DFT results

Formula & Space group & System & Functional & Remark & Result \\
\hline
Co4NiPt3 & No. 21 & - & optPBE-vdW & - & electronic density of states near the Fermi level (within about 0.2 eV) 1.195 states/eV per atom; spin polarization near the Fermi level -68.48 %; max. atomic spin moment ms 1.830 μ_B \\
RbIn2 & Imma & - & r2SCAN & - & electronic density of states near the Fermi level (within about 0.2 eV) 0.634 states/eV per atom \\
AlCaGaZn2 & No. 44 & - & WC & - & electronic density of states near the Fermi level (within about 0.2 eV) 0.366 states/eV per atom \\
AlAu2Zn & No. 8 & - & PBEsol & - & electronic density of states near the Fermi level (within about 0.2 eV) 0.224 states/eV per atom; mean Fermi speed 10.69 10⁵ m/s; arithmetic mean of the Voigt and Reuss shear moduli 31.07 GPa; Young's modulus (Voigt–Reuss–Hill average) 86.37 GPa; unscreened plasma energy averaged over polarisation directions 7.099 eV; (ρλ)_avg over directions 11.95 10⁻¹⁶ Ω m² \\
GeS2SnTe2 & No. 156 & - & HSE06+D3(BJ) & - & electronic density of states near the Fermi level (within about 0.2 eV) 0.218 states/eV per atom \\
CuHf3Ru2 & No. 123 & - & r2SCAN & - & electronic density of states near the Fermi level (within about 0.2 eV) 0.488 states/eV per atom; unscreened plasma energy averaged over polarisation directions 4.071 eV; ωp (basal plane) 4.331 eV; Drude ħω_p (c-axis component) 3.492 eV; (ρλ)_avg over directions 15.01 10⁻¹⁶ Ω m²; basal-plane resistivity scaling figure of merit (ρ0λ) 13.51 10⁻¹⁶ Ω m² \\
Zn2InGa & P4/mmm & - & HSE06 & - & electronic density of states near the Fermi level (within about 0.2 eV) 0.280 states/eV per atom; elastic constant C11 66.74 GPa; elastic constant C12 47.65 GPa; elastic constant C13 38.25 GPa; elastic constant C33 104.4 GPa; elastic constant C44 -5.62 GPa \\
kotulskite (PdTe) & No. 194 & - & LDA & - & electronic density of states near the Fermi level (within about 0.2 eV) 0.495 states/eV per atom; mean Fermi speed 5.970 10⁵ m/s \\
In2Ti3 & No. 166 & - & PBEsol+SOC & - & electronic density of states near the Fermi level (within about 0.2 eV) 0.959 states/eV per atom; max. atomic spin moment ms 0.652 μ_B; largest magnitude of the atomic orbital moment μL 0.020 μ_B \\
Cu2GaZr & No. 123 & - & HSE06 & - & electronic density of states near the Fermi level (within about 0.2 eV) 0.652 states/eV per atom; mean Fermi speed 4.442 10⁵ m/s \\
GeNiPtSi & No. 25 & under an applied pressure of 7.5 GPa & r2SCAN & - & electronic density of states near the Fermi level (within about 0.2 eV) 0.215 states/eV per atom; mean Fermi speed 6.722 10⁵ m/s \\
IrPtRuV & No. 47 & - & r2SCAN & - & electronic density of states near the Fermi level (within about 0.2 eV) 0.493 states/eV per atom; mean Fermi speed 5.093 10⁵ m/s; arithmetic mean of the Voigt and Reuss shear moduli 204.1 GPa; Young's modulus (Voigt–Reuss–Hill average) 503.3 GPa; VRH Poisson's ratio 0.233; longitudinal wave velocity of the polycrystalline aggregate 6.029 km/s \\
Al3Pt & No. 166 & - & PBEsol & - & electronic density of states near the Fermi level (within about 0.2 eV) 0.292 states/eV per atom; mean Fermi speed 7.071 10⁵ m/s \\
MnN2Sn & No. 122 & - & PBEsol+SOC & not the ground state & electronic density of states near the Fermi level (within about 0.2 eV) 0.154 states/eV per atom; max. atomic spin moment ms 4.225 μ_B; largest magnitude of the atomic orbital moment μL 0.003 μ_B \\
ordered In0.25Ga0.5Al0.25 & No. 123 & - & PBEsol & - & electronic density of states near the Fermi level (within about 0.2 eV) 0.430 states/eV per atom \\
rock-salt AsSn & - & under an applied pressure of 2 GPa & SCAN & - & electronic density of states near the Fermi level (within about 0.2 eV) 0.287 states/eV per atom; mean Fermi speed 16.22 10⁵ m/s \\
Al3InSe4 & Pm-3m & +1.6% uniaxial strain along [110] & optB88-vdW & doubtful & electronic density of states near the Fermi level (within about 0.2 eV) 0.526 states/eV per atom \\
Co4FePd & No. 156 & - & TASK & - & electronic density of states near the Fermi level (within about 0.2 eV) 0.798 states/eV per atom; spin polarization near the Fermi level -69.19 %; max. atomic spin moment ms 2.981 μ_B \\
Cu2Mo & No. 15 & - & r2SCAN+rVV10 & - & electronic density of states near the Fermi level (within about 0.2 eV) 0.592 states/eV per atom \\
ZrPd2Al & Fm-3m & on the lattice of ZrPd2In & MS-B86bl & - & electronic density of states near the Fermi level (within about 0.2 eV) 0.685 states/eV per atom; mean Fermi speed 4.229 10⁵ m/s \\
rock-salt NZr & - & under uniaxial strain of +1.5% in the [111] direction & HSE06 & - & electronic density of states near the Fermi level (within about 0.2 eV) 0.285 states/eV per atom; mean Fermi speed 11.62 10⁵ m/s \\
Se3Ti2 & No. 167 & - & rSCAN & - & electronic density of states near the Fermi level (within about 0.2 eV) 0.628 states/eV per atom \\
Cu8NiRh & No. 10 & - & PBEsol & - & electronic density of states near the Fermi level (within about 0.2 eV) 0.547 states/eV per atom \\
Hf5Pt3 & P-4m2 & - & PBEsol & - & electronic density of states near the Fermi level (within about 0.2 eV) 0.704 states/eV per atom \\
AgAl4Cu & No. 156 & - & vdW-DF-C09 & doubtful & electronic density of states near the Fermi level (within about 0.2 eV) 0.320 states/eV per atom \\
RhSr2 & No. 225 & - & LDA & doubtful: the average over energy may be far from the value at the Fermi level itself, and can even change the other way & electronic density of states near the Fermi level (within about 0.2 eV) 0.896 states/eV per atom \\
Ti2ZrS4Se2 & P3m1 & +1% biaxial strain in the (0001) plane, other dimensions held & rVV10 & - & electronic density of states near the Fermi level (within about 0.2 eV) 0.207 states/eV per atom; E_strain 1.855 meV per atom; mean in-plane stress σ∥ (positive = tensile) 1.376 GPa \\
BiGa2In2P3 & No. 160 & - & SG4 & - & electronic density of states near the Fermi level (within about 0.2 eV) 0.092 states/eV per atom \\
AgGaPdPt & No. 139 & (001) biaxial strain, ε = +1% & HSE06 & - & electronic density of states near the Fermi level (within about 0.2 eV) 0.221 states/eV per atom; E_strain 1.158 meV per atom; mean in-plane stress σ∥ (positive = tensile) 1.379 GPa \\
L12 Rh3Ti & - & - & BEEF-vdW & - & electronic density of states near the Fermi level (within about 0.2 eV) 0.966 states/eV per atom; mean Fermi speed 3.927 10⁵ m/s \\
Fe5Sn & No. 164 & - & r2SCAN & - & electronic density of states near the Fermi level (within about 0.2 eV) 0.521 states/eV per atom; spin polarization near the Fermi level -35.16 %; max. atomic spin moment ms 2.871 μ_B \\
ordered TiSi0.5Ge1.5 & No. 8 & - & PBEsol & - & electronic density of states near the Fermi level (within about 0.2 eV) 0.537 states/eV per atom; unscreened plasma energy averaged over polarisation directions 5.777 eV; (ρλ)_avg over directions 9.636 10⁻¹⁶ Ω m² \\